Relaxed structures from a DFT study of W substituting for Si at the coincidence interface of C54 TiSi2(001) with bcc Ta(110)

They can include metastable forms and reference structures, such as a clean host or a free molecule. Learned potentials proposed many of the starting structures, and made any amorphous part.

A slab (Si71Ta60Ti36W), relaxed in r2SCAN with the first 33 atoms held:
168
Lattice="7.1153 4.1324 0 -7.2 12.3972 0 0 0 33.49" pbc="T T F"
Ta 2.035 4.507 12.971
Ta -0.79 9.544 13.303
Ta -2.353 11.867 13.297
Ta -1.022 14.981 13.343
Ta 0.564 1.54 13.354
Ta 3.406 1.986 13.377
Ta -0.773 4.052 13.422
Ta 4.842 4.965 13.412
Ta -2.115 6.433 13.356
Ta 0.659 7.025 13.376
Ta 3.507 7.469 13.354
Ta -3.633 8.828 13.431
Ta 0.491 12.584 13.43
Ta 2.095 10.055 13.56
Ta -5.242 11.346 13.56
Si 4.44 3.232 15.46
Si -0.367 5.791 15.47
Si -2.848 10.268 15.456
Si -0.292 11.151 15.455
Si 2.057 1.671 15.593
Ti 2.036 4.512 15.587
Si -3.042 7.256 15.608
Si 2.013 7.353 15.588
Si -0.079 14.169 15.589
Si -0.278 2.968 15.663
Ti 6.833 4.409 15.73
Si 4.355 6.055 15.655
Ti -0.439 8.493 15.702
Ti 4.353 8.743 15.731
Ti -2.695 12.928 15.699
Ti 1.993 12.774 15.815
Si 1.973 9.988 16.05
Si -5.097 11.433 16.051
Ta 1.315 2.972 6.508
Ta 4.163 3.528 6.511
Ta -0.099 5.486 6.513
Ta 2.751 6.041 6.508
Ta 5.59 6.573 6.518
Ta -1.556 7.955 6.532
Ta 1.312 8.522 6.531
Ta 4.16 9.089 6.517
Ta -2.995 10.424 6.543
Ta -0.142 10.984 6.543
Ta 2.704 11.54 6.54
Ta -4.447 12.887 6.529
Ta -1.579 13.453 6.53
Ta 1.275 14.002 6.538
Ta -0.18 16.454 6.515
Ta 0.606 1.457 8.72
Ta -0.817 3.963 8.709
Ta 2.033 4.507 8.686
Ta 4.882 5.051 8.707
Ta -2.239 6.445 8.747
Ta 0.606 7.007 8.72
Ta 3.459 7.557 8.721
Ta -0.834 9.474 8.749
Ta -2.303 11.934 8.747
Ta -3.742 14.403 8.717
Ta -0.897 14.964 8.743
Ta -3.697 8.911 8.771
Ta 2.022 10.036 8.767
Ta -5.159 11.373 8.764
Ta 0.561 12.497 8.77
Ta 1.279 2.923 10.995
Ta 4.162 3.523 11.012
Ta 6.999 4.079 11.043
Ta -0.097 5.489 11.017
Ta 2.788 6.09 10.993
Ta 5.591 6.575 11.049
Ta -1.533 7.944 11.042
Ta 4.183 9.068 11.049
Ta -1.605 13.463 11.036
Ta 1.332 8.558 11.071
Ta -3.012 10.414 11.062
Ta -0.126 10.994 11.063
Ta 2.705 11.528 11.111
Ta -4.468 12.851 11.068
Ta 1.272 14.013 11.109
Si 0.784 5.164 17.746
Ti 0.877 2.432 17.844
Si -1.464 3.809 17.828
Si 3.287 3.849 17.756
Si 5.535 5.209 17.826
Ti -1.561 6.544 17.757
Ti 3.192 6.587 17.837
Si 0.836 7.939 17.804
Si -1.625 9.284 17.788
Si -1.497 12.145 17.782
Si -3.97 13.477 17.82
Ti -1.565 14.879 17.756
Si -3.904 7.969 17.895
Si 3.205 9.287 17.945
Ti -3.847 10.704 17.948
Ti 0.726 10.726 17.943
Si 0.773 13.462 17.898
Si -6.323 12.133 17.957
Si -1.5 7.951 19.923
Ti -1.568 10.717 19.924
Si -1.632 13.479 19.929
Si 0.82 1.087 20.04
Ti 3.227 2.469 19.988
Si 5.649 3.848 19.978
Si 0.892 3.86 19.983
Si -1.585 5.161 19.966
Si 3.167 5.166 19.972
Ti 0.84 6.548 19.952
Ti 5.585 6.577 20.011
Si 3.248 7.951 20.033
Si -3.967 9.302 20.015
Si 0.813 9.259 19.969
Ti 3.199 10.701 20
Si -3.919 12.146 19.998
Si 0.85 12.114 20.007
Ti 0.799 14.848 20.032
Si -0.351 10.015 22.014
Ti 4.404 4.518 22.126
Si -2.709 5.894 22.148
Si -0.41 7.195 22.086
Ti -2.717 8.632 22.094
Si -5.06 10.054 22.1
Si -2.745 11.406 22.102
Si 1.996 11.386 22.086
Ti -5.114 12.783 22.137
Ti -0.37 12.834 22.065
Si -2.712 14.187 22.128
Si -0.304 1.774 22.174
Si 1.99 3.129 22.155
Ti -0.363 4.514 22.154
Si 2.041 5.897 22.154
Si 4.357 7.259 22.169
Ti 1.994 8.641 22.15
Si -0.439 15.532 22.166
Si -0.38 11.396 24.011
Si -2.704 7.289 24.221
Ti -5.015 8.645 24.189
Ti -0.309 8.63 24.174
Si -2.583 10.032 24.245
Si 1.89 10.119 24.24
Si 2.146 1.736 24.297
Si -0.407 3.147 24.328
Si 4.385 3.116 24.284
Si -0.457 5.904 24.3
Si 4.367 5.887 24.269
Si 1.946 7.262 24.302
Si -5.025 11.368 24.261
Ti -2.671 12.773 24.304
Si -0.24 14.098 24.333
Ti 1.97 4.505 24.369
Ti 6.848 4.479 24.351
Ti 4.242 8.673 24.41
Ti -0.241 10.46 26.219
W 2.893 11.319 26.2
Ti 0.786 2.248 26.376
Si 5.392 5.175 26.378
Si -1.94 5.95 26.45
Ti 3.121 6.444 26.415
Ti 0.404 7.029 26.367
Si -2.021 8.531 26.36
Ti -3.743 10.566 26.368
Si -6.058 11.786 26.395
Ti -1.461 14.886 26.385
Si -1.532 3.548 26.481
Si 3.33 3.677 26.486
Si 2.064 8.961 26.468
Si 0.926 13.13 26.457
Si -4.016 13.376 26.475
Si -1.898 12.429 26.898
Si 1.289 4.663 27.009

A slab (Si71Ta60Ti36W), relaxed in r2SCAN with the first 33 atoms held:
168
Lattice="7.1153 4.1324 0 -7.2 12.3972 0 0 0 33.49" pbc="T T F"
Ta 2.035 4.507 12.971
Ta -0.79 9.544 13.303
Ta -2.353 11.867 13.297
Ta -1.022 14.981 13.343
Ta 0.564 1.54 13.354
Ta 3.406 1.986 13.377
Ta -0.773 4.052 13.422
Ta 4.842 4.965 13.412
Ta -2.115 6.433 13.356
Ta 0.659 7.025 13.376
Ta 3.507 7.469 13.354
Ta -3.633 8.828 13.431
Ta 0.491 12.584 13.43
Ta 2.095 10.055 13.56
Ta -5.242 11.346 13.56
Si 4.44 3.232 15.46
Si -0.367 5.791 15.47
Si -2.848 10.268 15.456
Si -0.292 11.151 15.455
Si 2.057 1.671 15.593
Ti 2.036 4.512 15.587
Si -3.042 7.256 15.608
Si 2.013 7.353 15.588
Si -0.079 14.169 15.589
Si -0.278 2.968 15.663
Ti 6.833 4.409 15.73
Si 4.355 6.055 15.655
Ti -0.439 8.493 15.702
Ti 4.353 8.743 15.731
Ti -2.695 12.928 15.699
Ti 1.993 12.774 15.815
Si 1.973 9.988 16.05
Si -5.097 11.433 16.051
Ta 1.315 2.972 6.508
Ta 4.163 3.528 6.511
Ta -0.099 5.486 6.513
Ta 2.75 6.041 6.508
Ta 5.59 6.573 6.518
Ta -1.557 7.955 6.532
Ta 1.312 8.522 6.531
Ta 4.16 9.089 6.517
Ta -2.995 10.424 6.543
Ta -0.142 10.984 6.543
Ta 2.704 11.539 6.54
Ta -4.447 12.887 6.529
Ta -1.579 13.453 6.53
Ta 1.275 14.002 6.538
Ta -0.18 16.454 6.515
Ta 0.606 1.456 8.719
Ta -0.817 3.963 8.709
Ta 2.033 4.507 8.686
Ta 4.882 5.051 8.707
Ta -2.239 6.445 8.746
Ta 0.606 7.007 8.72
Ta 3.459 7.557 8.721
Ta -0.834 9.474 8.749
Ta -2.303 11.934 8.747
Ta -3.742 14.402 8.717
Ta -0.897 14.964 8.743
Ta -3.698 8.911 8.771
Ta 2.022 10.036 8.766
Ta -5.159 11.373 8.764
Ta 0.561 12.497 8.77
Ta 1.279 2.923 10.995
Ta 4.162 3.523 11.012
Ta 6.998 4.079 11.042
Ta -0.097 5.489 11.017
Ta 2.788 6.09 10.993
Ta 5.591 6.574 11.048
Ta -1.533 7.944 11.042
Ta 4.183 9.068 11.049
Ta -1.605 13.463 11.036
Ta 1.333 8.558 11.071
Ta -3.012 10.414 11.061
Ta -0.126 10.994 11.063
Ta 2.705 11.528 11.111
Ta -4.468 12.851 11.068
Ta 1.272 14.013 11.108
Si 3.287 3.844 17.741
Si 0.792 5.172 17.731
Ti 0.877 2.423 17.831
Si -1.47 3.811 17.807
Si 5.54 5.204 17.81
Ti -1.555 6.556 17.751
Ti 3.196 6.594 17.826
Si 0.842 7.963 17.808
Si -1.624 9.298 17.8
Si -1.498 12.134 17.803
Si -3.972 13.46 17.821
Ti -1.569 14.866 17.759
Si -3.895 7.98 17.902
Si 3.209 9.306 17.947
Si 0.767 13.452 17.912
Ti -3.852 10.698 17.955
Ti 0.734 10.732 17.962
Si -6.324 12.116 17.957
Si 0.896 3.859 19.937
Si -1.582 5.18 19.934
Si 3.183 5.163 19.939
Ti 0.849 6.553 19.932
Si -1.502 7.957 19.925
Si 0.829 1.08 20.024
Ti 3.233 2.467 19.969
Si 5.654 3.842 19.959
Ti 5.592 6.576 19.97
Si 3.24 7.956 20.012
Si -3.97 9.309 20.037
Si 0.793 9.271 20.011
Ti -1.553 10.712 19.968
Ti 3.177 10.718 20.013
Si -3.907 12.139 20.012
Si 0.846 12.121 20.049
Si -1.611 13.469 19.954
Ti 0.813 14.844 20.05
Si -0.298 1.79 22.136
Si 1.98 3.137 22.114
Ti -0.36 4.506 22.078
Ti 4.406 4.519 22.106
Si -2.693 5.892 22.085
Si 2.047 5.876 22.107
Si 4.361 7.224 22.104
Si -0.368 7.254 22.061
Ti -2.711 8.635 22.1
Si -0.319 10.057 22.111
Si -2.784 11.375 22.116
Ti -5.14 12.774 22.131
Ti -0.393 12.784 22.14
Si -2.745 14.175 22.103
Si -0.438 15.53 22.135
Ti 2.025 8.64 22.158
Si -5.071 10.007 22.168
Si 2.003 11.417 22.167
Si -0.377 5.883 24.149
Si 4.36 3.129 24.232
Si -2.555 7.279 24.155
Si 2.05 1.78 24.262
Si -0.484 3.176 24.293
Ti 1.959 4.51 24.334
Ti 6.812 4.511 24.305
Si 4.406 5.882 24.271
Si 1.911 7.152 24.276
Ti 4.261 8.596 24.255
Ti -0.241 8.694 24.264
Si -2.61 10.004 24.275
Si 2.074 10.124 24.265
Si -5.093 11.369 24.266
Si -0.387 11.401 24.288
Ti -2.755 12.79 24.275
Si -0.313 14.168 24.25
Ti -5.01 8.627 24.369
W -3.297 6.232 26.195
Si -1.175 4.639 26.288
Ti 0.102 6.943 26.335
Si -2.05 8.612 26.295
Si 2.006 8.622 26.322
Ti -1.572 14.853 26.325
Ti 0.711 2.346 26.358
Si 3.331 3.734 26.42
Si 5.452 5.182 26.387
Ti 3.159 6.386 26.413
Ti -3.794 10.759 26.394
Ti 0.809 10.833 26.423
Si -6.122 11.974 26.381
Si -1.463 12.147 26.405
Si 0.707 13.533 26.424
Si -4.081 13.56 26.382
Si 1.257 4.736 27.052
Si -4.389 8.335 27.118

A slab (Si72Ta60Ti36), relaxed in r2SCAN with the first 33 atoms held:
168
Lattice="7.1153 4.1324 0 -7.2 12.3972 0 0 0 33.49" pbc="T T F"
Ta 2.035 4.507 12.971
Ta -0.79 9.544 13.303
Ta -2.353 11.867 13.297
Ta -1.022 14.981 13.343
Ta 0.564 1.54 13.354
Ta 3.406 1.986 13.377
Ta -0.773 4.052 13.422
Ta 4.842 4.965 13.412
Ta -2.115 6.433 13.356
Ta 0.659 7.025 13.376
Ta 3.507 7.469 13.354
Ta -3.633 8.828 13.431
Ta 0.491 12.584 13.43
Ta 2.095 10.055 13.56
Ta -5.242 11.346 13.56
Si 4.44 3.232 15.46
Si -0.367 5.791 15.47
Si -2.848 10.268 15.456
Si -0.292 11.151 15.455
Si 2.057 1.671 15.593
Ti 2.036 4.512 15.587
Si -3.042 7.256 15.608
Si 2.013 7.353 15.588
Si -0.079 14.169 15.589
Si -0.278 2.968 15.663
Ti 6.833 4.409 15.73
Si 4.355 6.055 15.655
Ti -0.439 8.493 15.702
Ti 4.353 8.743 15.731
Ti -2.695 12.928 15.699
Ti 1.993 12.774 15.815
Si 1.973 9.988 16.05
Si -5.097 11.433 16.051
Ta 1.315 2.973 6.508
Ta 4.163 3.528 6.511
Ta -0.099 5.486 6.513
Ta 2.75 6.041 6.508
Ta 5.59 6.573 6.518
Ta -1.557 7.956 6.533
Ta 1.311 8.522 6.532
Ta 4.16 9.089 6.517
Ta -2.995 10.424 6.543
Ta -0.142 10.984 6.543
Ta 2.704 11.539 6.54
Ta -4.447 12.887 6.53
Ta -1.579 13.453 6.53
Ta 1.275 14.002 6.538
Ta -0.18 16.454 6.515
Ta 0.606 1.457 8.72
Ta -0.818 3.963 8.71
Ta 2.032 4.507 8.686
Ta 4.882 5.051 8.708
Ta -2.239 6.445 8.747
Ta 0.606 7.007 8.72
Ta 3.459 7.557 8.721
Ta -0.834 9.474 8.749
Ta -2.303 11.934 8.747
Ta -3.742 14.402 8.717
Ta -0.898 14.964 8.743
Ta -3.698 8.911 8.771
Ta 2.022 10.036 8.767
Ta -5.159 11.373 8.764
Ta 0.561 12.497 8.77
Ta 1.278 2.923 10.995
Ta 4.162 3.523 11.012
Ta 6.998 4.079 11.043
Ta -0.098 5.49 11.017
Ta 2.787 6.09 10.993
Ta 5.591 6.574 11.049
Ta -1.533 7.944 11.043
Ta 4.183 9.068 11.049
Ta -1.604 13.463 11.036
Ta 1.333 8.558 11.071
Ta -3.012 10.414 11.061
Ta -0.126 10.994 11.063
Ta 2.705 11.528 11.111
Ta -4.468 12.851 11.069
Ta 1.273 14.013 11.109
Si 3.287 3.848 17.741
Si 0.79 5.176 17.733
Ti 0.879 2.427 17.829
Si -1.469 3.818 17.81
Si 5.542 5.21 17.807
Ti -1.553 6.557 17.754
Ti 3.196 6.597 17.832
Si 0.839 7.963 17.812
Si -1.628 9.299 17.801
Si -1.502 12.13 17.799
Si -3.968 13.459 17.818
Ti -1.572 14.867 17.75
Si -3.894 7.976 17.909
Si -6.332 12.111 17.95
Si 0.762 13.448 17.903
Si 3.205 9.309 17.952
Ti -3.857 10.694 17.956
Ti 0.729 10.731 17.955
Si 5.642 3.844 19.942
Si 0.894 3.86 19.936
Si -1.583 5.182 19.947
Si 3.173 5.163 19.949
Ti 0.846 6.553 19.941
Si -1.514 7.963 19.928
Si -1.619 13.474 19.935
Si 0.841 1.077 20.001
Ti 3.227 2.47 19.96
Ti 5.582 6.583 19.966
Si 3.25 7.957 20.019
Si 0.795 9.28 20.005
Ti -1.557 10.717 19.973
Ti 3.189 10.713 20.034
Si -3.913 12.137 20.009
Si 0.85 12.113 20.037
Ti 0.813 14.836 20.037
Si -3.971 9.31 20.05
Si -0.381 7.27 22.045
Si -0.303 1.776 22.07
Si 1.997 3.159 22.117
Ti -0.342 4.52 22.08
Ti 4.419 4.532 22.1
Si -2.686 5.893 22.149
Si 2.057 5.895 22.137
Ti -2.714 8.64 22.12
Ti 2.03 8.63 22.137
Si -0.329 10.05 22.103
Si -2.798 11.382 22.116
Ti -5.163 12.768 22.123
Ti -0.4 12.787 22.1
Si -2.762 14.162 22.09
Si -0.457 15.512 22.089
Si 4.362 7.247 22.153
Si -5.075 10.027 22.186
Si 2.001 11.447 22.151
Si 2.013 1.784 24.228
Si -0.43 3.055 24.197
Si 4.345 3.119 24.205
Ti 6.771 4.499 24.206
Si -0.395 5.982 24.151
Si -2.502 7.277 24.203
Ti -0.257 8.691 24.247
Si 1.973 10.063 24.174
Si -0.392 11.432 24.238
Si -0.36 14.166 24.21
Si 4.452 5.895 24.288
Si 1.999 7.215 24.294
Si -2.696 10.012 24.293
Si -5.207 11.396 24.318
Ti -2.788 12.781 24.27
Ti 1.909 4.535 24.387
Ti 4.35 8.656 24.395
Ti 2.072 12.76 24.372
Si -3.718 6.665 26.042
Si -0.633 4.554 26.134
Ti 0.406 6.987 26.339
Ti -1.677 14.713 26.316
Ti 0.758 2.349 26.364
Si 3.325 3.643 26.379
Ti 3.267 6.367 26.422
Si 2.357 8.682 26.352
Si -1.565 9.452 26.381
Ti -3.875 10.824 26.406
Ti 0.819 10.756 26.382
Si -6.49 12.039 26.437
Si -1.46 12.008 26.352
Si -4.189 13.509 26.353
Si 0.615 13.504 26.367
Si 5.633 4.997 26.489
Si 1.431 4.759 27.244
Si -4.527 8.515 27.257

A slab (Si71Ta60Ti36W), relaxed in r2SCAN with the first 33 atoms held:
168
Lattice="7.1153 4.1324 0 -7.2 12.3972 0 0 0 33.49" pbc="T T F"
Ta 2.035 4.507 12.971
Ta -0.79 9.544 13.303
Ta -2.353 11.867 13.297
Ta -1.022 14.981 13.343
Ta 0.564 1.54 13.354
Ta 3.406 1.986 13.377
Ta -0.773 4.052 13.422
Ta 4.842 4.965 13.412
Ta -2.115 6.433 13.356
Ta 0.659 7.025 13.376
Ta 3.507 7.469 13.354
Ta -3.633 8.828 13.431
Ta 0.491 12.584 13.43
Ta 2.095 10.055 13.56
Ta -5.242 11.346 13.56
Si 4.44 3.232 15.46
Si -0.367 5.791 15.47
Si -2.848 10.268 15.456
Si -0.292 11.151 15.455
Si 2.057 1.671 15.593
Ti 2.036 4.512 15.587
Si -3.042 7.256 15.608
Si 2.013 7.353 15.588
Si -0.079 14.169 15.589
Si -0.278 2.968 15.663
Ti 6.833 4.409 15.73
Si 4.355 6.055 15.655
Ti -0.439 8.493 15.702
Ti 4.353 8.743 15.731
Ti -2.695 12.928 15.699
Ti 1.993 12.774 15.815
Si 1.973 9.988 16.05
Si -5.097 11.433 16.051
W -2.259 6.455 4.861
Ta -0.128 5.502 6.386
Ta 2.729 11.521 6.423
Ta 1.344 2.942 6.484
Ta 4.162 3.52 6.505
Ta 2.795 6.035 6.467
Ta 5.666 6.518 6.483
Ta 1.297 8.525 6.484
Ta -3.08 10.477 6.513
Ta -0.196 10.996 6.501
Ta -4.447 12.89 6.526
Ta -1.588 13.46 6.522
Ta 1.231 14.031 6.511
Ta -0.189 16.455 6.512
Ta -1.536 8.066 6.607
Ta 4.132 8.971 6.591
Ta 0.605 1.453 8.724
Ta 3.453 2.008 8.725
Ta -0.81 3.956 8.684
Ta 2.025 4.512 8.653
Ta 4.876 5.047 8.706
Ta 0.601 7.004 8.695
Ta -3.709 8.916 8.746
Ta 2.02 10.043 8.741
Ta -2.304 11.939 8.748
Ta 0.563 12.495 8.737
Ta -0.901 14.962 8.749
Ta -2.239 6.442 8.835
Ta 3.444 7.519 8.764
Ta -0.82 9.513 8.789
Ta -5.166 11.376 8.766
Ta 1.274 2.928 10.989
Ta 4.166 3.521 11.017
Ta 7 4.076 11.045
Ta -0.109 5.494 11.006
Ta 2.773 6.076 10.99
Ta 5.583 6.571 11.046
Ta -1.531 7.954 11.048
Ta -1.614 13.466 11.04
Ta 1.334 8.557 11.06
Ta 4.184 9.062 11.059
Ta -3.011 10.413 11.055
Ta -0.116 11.01 11.062
Ta 2.715 11.523 11.103
Ta -4.474 12.853 11.07
Ta 1.271 14.009 11.099
Si 3.285 3.851 17.744
Si 0.79 5.176 17.735
Ti 0.879 2.429 17.828
Si -1.469 3.817 17.811
Si 5.542 5.212 17.806
Ti -1.556 6.554 17.76
Ti 3.194 6.596 17.833
Si 0.836 7.961 17.814
Si -1.628 9.294 17.803
Si -1.503 12.127 17.797
Si -3.968 13.461 17.818
Ti -1.571 14.868 17.753
Si -3.899 7.973 17.908
Si -6.333 12.116 17.945
Si 0.765 13.446 17.901
Si 3.205 9.305 17.951
Ti -3.856 10.692 17.955
Ti 0.728 10.729 17.953
Si 5.641 3.848 19.946
Si 0.891 3.863 19.939
Ti 0.844 6.555 19.942
Si -1.52 7.958 19.941
Si -1.617 13.473 19.935
Si 0.839 1.08 19.997
Ti 3.226 2.471 19.961
Si -1.59 5.181 19.961
Si 3.17 5.166 19.953
Ti 5.58 6.583 19.966
Si 3.244 7.957 20.024
Si -3.959 9.304 20.05
Si 0.795 9.278 20.005
Ti -1.559 10.713 19.971
Ti 3.189 10.709 20.024
Si -3.913 12.136 20.004
Si 0.848 12.113 20.033
Ti 0.806 14.842 20.023
Si -0.3 1.773 22.068
Si 1.999 3.166 22.12
Ti -0.346 4.517 22.09
Ti 4.419 4.533 22.103
Si 2.047 5.9 22.14
Si 4.36 7.244 22.146
Si -0.383 7.269 22.053
Ti -2.73 8.617 22.149
Si -5.081 10.036 22.138
Si -0.34 10.031 22.106
Si -2.793 11.389 22.113
Si 1.976 11.396 22.127
Ti -5.155 12.781 22.113
Ti -0.393 12.79 22.1
Si -2.752 14.169 22.09
Si -0.454 15.514 22.093
Si -2.675 5.916 22.164
Ti 2.027 8.643 22.152
Si -0.471 5.994 24.14
Si 2.034 1.787 24.225
Si -0.415 3.05 24.202
Si 4.369 3.119 24.211
Ti 6.784 4.504 24.213
Si -0.382 11.398 24.219
Si -0.343 14.16 24.239
Si 4.456 5.895 24.293
Si 1.969 7.222 24.297
Ti -0.292 8.679 24.253
Si -2.706 10.018 24.279
Si 2.126 10.112 24.268
Si -5.192 11.394 24.278
Ti -2.774 12.789 24.268
Ti 2.013 12.784 24.256
Ti 1.914 4.548 24.389
Si -2.737 7.243 24.393
Ti 4.345 8.63 24.358
Si -0.627 4.513 26.121
Ti 0.327 6.986 26.308
Si 2.325 8.742 26.277
Si -1.452 11.983 26.312
Si -4.151 13.506 26.337
Ti -1.634 14.733 26.331
Ti 0.803 2.354 26.378
Si 3.36 3.689 26.38
Ti 3.284 6.423 26.423
Si -1.673 9.351 26.377
Ti -3.913 10.777 26.389
Ti 0.802 10.762 26.367
Si -6.408 12.021 26.393
Si 0.777 13.521 26.397
Si 5.649 5.037 26.476
Si -4.24 8.198 26.671
Si 1.445 4.799 27.231
